According to r2SCAN with HSE06 band edges, Al on the Ge site in spinel Mg2GeO4 (remark: further charges may be stable) has an acceptor ionization energy (0/1-) of 1.85 eV and an acceptor level (0/1-) below Ec of 3.37 eV.